Formula & Case & Functional & Remark & Result \\
\hline
densified vitreous SiO₂ & reaction Si-O + H2O → Si-OH + H-O of one molecule with one Si-O bond, one bond selected for low ETS, r = 1.62 Å, CN(attacked Si) = 4 O, CN(leaving O) = 2 Si, θ(Si–O–Si) = 138° & PBE0-D3(BJ) on r²SCAN+rVV10 geometries & the same calculation in r2SCAN+rVV10 missed its lab check on reaction energies; the glass is a bond-switching model & reaction energy (from the free gas and the empty glass, negative if favourable) -0.74 eV \\
loss of one Cl atom from adsorbed SiH₂Cl₂ to the Cu(111) surface, leaving SiH₂Cl* and Cl* & - & r²SCAN+rVV10//rev-vdW-DF2 & not checked against measurements & reaction energy (each species adsorbed separately) -0.57 eV \\
loss of one H atom from adsorbed BHN(CH₃)₂ to the Mo(111) surface, leaving BN(CH₃)₂* and H* & - & optB88-vdW//rev-vdW-DF2 & not checked against measurements & reaction energy (each species adsorbed separately) -0.14 eV \\
the reaction CH3OH* + Cl* → CH3O* + HCl* on Ir(111) & - & rev-vdW-DF2 & not checked against measurements & reaction energy (each species adsorbed separately) 1.33 eV \\
reaction CCH₂CHC* + O* → CCHCHC* + OH* on the Ru(0001) surface & - & RPBE//rev-vdW-DF2 & not checked against measurements & reaction energy (each species adsorbed separately) 0.38 eV \\
Si(111) with a single hydrogen atom chemisorbed on each first-layer silicon atom & etch step (*Si)SiHCl2 → *SiH + SiCl2(g) (SiCl2 leaving), periodic slab with a lateral area of 1.15 nm² & rev-vdW-DF2//r²SCAN+rVV10 & not checked against measurements & reaction energy (to the adsorbed products, before desorption) 1.40 eV \\
transfer of CH₂CHCCH₂ from adsorbed Rh(CH₂CHCCH₂) to the Rh(111) surface, leaving a Rh adatom & - & rev-vdW-DF2 & this method puts whole depositions too far uphill & reaction energy (each species adsorbed separately) 0.23 eV \\
surface decomposition of SiH₃Cl* to SiH₂Cl* + H* on the Si termination of Mo₃Si(110) & - & optB88-vdW//rev-vdW-DF2 & not checked against measurements & reaction energy (each species adsorbed separately) 0.27 eV \\
reaction Ni(tmeda)Cl2* + SiH3* → Ni(tmeda)Cl* + SiH3Cl* on Ni-terminated δ-Ni2Si(100) (axes b < a < c) & tmeda: tetramethylethylenediamine & RPBE//rev-vdW-DF2 & this method puts whole depositions too far uphill & reaction energy (each species adsorbed separately) -0.51 eV \\
clean Co(0001) & reaction [C5H7O2]* + Ru(tmm)(CO)3 → [C5H7O2]Ru(tmm)(CO)2* + CO (Ru(tmm)(CO)3 = tricarbonyl(trimethylenemethane)ruthenium) at a full inhibitor layer of acetylacetone (enol) (bound by Hacac → C5H7O2* + ½ H2; 2.7 per nm²), lateral cell area: 1.47 nm² & optB88-vdW//r²SCAN+rVV10 & not checked against measurements; the separated products may be too high & reaction energy (from the separated reactants to the separated products) 1.17 eV \\
CHCHC* dissociation to CHC* + CH* on Si-precovered CoSi(100) (Co/Si termination, 16.2 Si adatoms nm⁻²) & simulation cell of 1.17 nm² in the surface plane & RPBE//rev-vdW-DF2 & not checked against measurements; the surface itself rearranges; the layer rearranges into a lower form than its reference; the layer is metastable & reaction energy (each species adsorbed separately) -0.57 eV \\
OH-terminated amorphous HfO₂ (6.7 OH nm⁻²) & reaction Hf(NMe2)4 → HfC8H24N4(H)* (in which the surface's O-H bond parts, with what it took from the surface in brackets; Hf(NMe2)4 = tetrakis(dimethylamido)hafnium) at a full inhibitor layer of butylphosphonic acid (bound by BuPO3H2 + OH* → PC4H10O3* + H2O; 3.3 per nm²), less one molecule per cell,, lateral cell area: 1.19 nm² & rev-vdW-DF2//r²SCAN+rVV10 & not checked against measurements; one patch of a glass that a learned potential made & reaction energy (from the separated reactants to the adsorbed products) -1.49 eV \\
SiCl₂I₂(ads) → SiCl₂I(ads) + I(ads) on hexagonal MoSi₂(10-11) (Si termination) & - & RPBE//rev-vdW-DF2 & not checked against measurements; the surface itself rearranges & reaction energy (each species adsorbed separately) -0.71 eV \\
the reaction SiHCl* → SiCl* + H* on Si-terminated C54-TiSi2(111) & - & optB88-vdW//rev-vdW-DF2 & not checked against measurements & reaction energy (each species adsorbed separately) 0.15 eV \\
bare W(110) & reaction pyrrole → NC4H4* + H* (by N-H scission), 1.13 nm² cell & rev-vdW-DF2//r²SCAN+rVV10 & not checked against measurements & reaction energy (from the separated reactants to the adsorbed products) -2.56 eV \\
CH₃C(O)CHC(CH₂)O* dissociation into CH₃C(O)CHCCH₂* + O* on ScSi(010) (Sc/Si termination, c < a < b setting) & - & optB88-vdW//rev-vdW-DF2 & not checked against measurements; the program warned about an electronic state & reaction energy (each species adsorbed separately) -0.17 eV \\
Ge(111) with a single hydrogen atom chemisorbed on each first-layer germanium atom & etch step (*Ge)3GeF + F2(g) → (*Ge)2GeF2 + *GeF (F2 breaking the Ge-Ge back bond), periodic slab with a lateral area of 1.25 nm² & rev-vdW-DF2//r²SCAN+rVV10 & not checked against measurements & reaction energy (from the separated reactants to the product) -5.40 eV \\
the reaction COOH* → CO* + OH* on Ni(111) & - & optB88-vdW//rev-vdW-DF2 & not checked against measurements & reaction energy (each species adsorbed separately) -1.07 eV \\
decomposition of adsorbed Ti(NH)F₃ to adsorbed TiF₃ and adsorbed NH on N/Ti-terminated TiN(100) & - & rev-vdW-DF2 & this method puts whole depositions too far uphill & reaction energy (each species adsorbed separately) 2.07 eV \\
clean AlAs(110) surface & reaction Mg (adatom) + Al (top layer) → Mg (top layer) + Al (adatom) (an adatom's exchange into the top layer), 1.36 nm² slab cell & rev-vdW-DF2//r²SCAN+rVV10 & not checked against measurements & reaction energy 0.48 eV; reaction energy (to the product, at the best site found) -0.20 eV \\
reaction cyclo[C(CHCH)CCCHCH]* → cyclo[C(CH)CCCHCH]* + CH* on Si-terminated NiSi2(111) & - & optB88-vdW//rev-vdW-DF2 & not checked against measurements & reaction energy (each species adsorbed separately) 1.38 eV \\
hydroxylated α-Al₂O₃ substrate, (0001) face, bridging OH site density 15.3 nm⁻² & reaction O-AlMe2* + O3 → O-AlMe(OOOMe)* (oxidant's insertion; following O-H* + AlMe3 → O-AlMe2* + CH4; the grafted Al is bonded to one O and one OH of the surface), 1.37 nm² slab cell & HSE06-D3(BJ)//r²SCAN+rVV10 & not checked against measurements & reaction energy (from the separated reactants to the product) -3.49 eV; reaction energy (from the separated reactants to the product, at the best site found) -3.78 eV \\
the reaction Al(N(CH3)2)3F* → Al(N(CH3)2)2F* + N(CH3)2* on Al-terminated Al3Ta(110) & - & r²SCAN+rVV10//rev-vdW-DF2 & this method puts whole depositions too far uphill & reaction energy (each species adsorbed separately) -1.02 eV \\
a-WO₃ with 4.1 OH/nm² (W native oxide model) & reaction O-H* + Ru(EtCp)2 → O-Ru(EtCp)* + EtCpH (Ru(EtCp)2 = bis(ethylcyclopentadienyl)ruthenium) at a full inhibitor layer of (dimethylamino)trimethylsilane (bound by SiMe3(NMe2) + H* → SiC3H9* + C2H7N; 2.7 per nm²), less one molecule per cell,, lateral cell area: 1.46 nm² & optB88-vdW//r²SCAN+rVV10 & not checked against measurements; one patch of a glass that a learned potential made & reaction energy (from the separated reactants to the adsorbed products) 1.45 eV; reaction energy (from the separated reactants to the separated products) 1.48 eV \\